First-principles data

1. InAl<sub>3</sub>N<sub>3</sub>Sb in P3m1: rev-vdW-DF2 N(E) within ~0.2 eV of E<sub>F</sub> 0.133 states/eV per atom